Calculated properties

According to optB88-vdW//rev-vdW-DF2, the reaction cyclo[CCHCHCHCH]* → cyclo[CCCHCHCH]* + H* on Si-terminated TaSi<sub>2</sub>(10-12) (remark: the same calculation in rev-vdW-DF2 missed its lab check) has a transition-state energy relative to the adsorbed reactant of 1.01 eV.

According to optB88-vdW//rev-vdW-DF2, the dissociation of adsorbed CH<sub>2</sub>NH into adsorbed CH<sub>2</sub>N and H on Ru(0001) (remark: the same calculation in rev-vdW-DF2 missed its lab check) has a transition-state energy relative to the adsorbed reactant of 0.79 eV and a transition-state energy referenced to the vapor-phase reactant of -1.07 eV.